Crystal & Symmetry & System & Functional & Remark & Work function [eV] \\
\hline
GeBiSbTe4 & Pm & sheet, 2 layers & rev-vdW-DF2 & doubtful & 5.38 \\
AuAg₅ & P4/mmm & (110) face, 8.2 Å thick film & HSE & - & 4.11 \\
MnAsSe₄ & - & atomically thin sheet & HISS & doubtful: this k-mesh is coarse for a metal & 5.62 \\
CaAuAl & P4/nmm & (100) surface, 10.7 Å film & HSE & - & 3.69 \\